DFT-LDA predicts that Y4GaSi3 (space group Cm) has a density of states within about 0.4 eV of the Fermi energy of 0.578 states/eV per atom and a mixing enthalpy with respect to Cmcm YGa and Cmcm YSi of -15.08 meV per atom.

mBEEF predicts that TaPt (space group Pmma) has a density of states within about 0.4 eV of the Fermi energy of 0.733 states/eV per atom.

DFT (PBEsol) predicts that LaNi (space group C2/m) has a density of states within about 0.4 eV of the Fermi energy of 1.206 states/eV per atom and a maximum zone-centre vibrational frequency of the computational cell of 257.5 cm-1.

DFT-LDA gives RuNi2Al2Ge (space group I4/mmm) a density of states within about 0.4 eV of the Fermi energy of 0.444 states/eV per atom.

WC gives Cu3Ge (copper germanide) (space group P4/mmm) (at the lattice parameters of Pd3Ge) a density of states within about 0.4 eV of the Fermi energy of 0.363 states/eV per atom.

AM05 gives Y3PdAg2 (space group C2/m) a density of states within about 0.4 eV of the Fermi energy of 0.741 states/eV per atom.

HSE06 hybrid DFT predicts that Mg6Hf2ZrIn3 (space group C2/m) has a density of states within about 0.4 eV of the Fermi energy of 0.358 states/eV per atom and a mixing enthalpy with respect to P4/mmm Mg2HfIn and P4/mmm Mg2ZrIn of -0.282 meV per atom.

optB88-vdW gives LaFeMoC2 (space group I-4m2) a density of states within about 0.4 eV of the Fermi energy of 0.669 states/eV per atom.

r2SCAN meta-GGA gives Ba4Mg2PtAuSn4 (space group Imm2) a density of states within about 0.4 eV of the Fermi energy of 0.670 states/eV per atom.

AM05 predicts that Ti4NbMo3N4 (space group I4mm) has a density of states within about 0.4 eV of the Fermi energy of 0.554 states/eV per atom.

HSE06 hybrid DFT predicts that FeGe (space group Pm-3m) has a density of states within about 0.4 eV of the Fermi energy of 0.137 states/eV per atom and a maximum zone-centre vibrational frequency of the computational cell of 313.4 cm-1.

DFT-LDA predicts that CoNiZn2 (space group I4/mmm) has a density of states within about 0.4 eV of the Fermi energy of 0.921 states/eV per atom.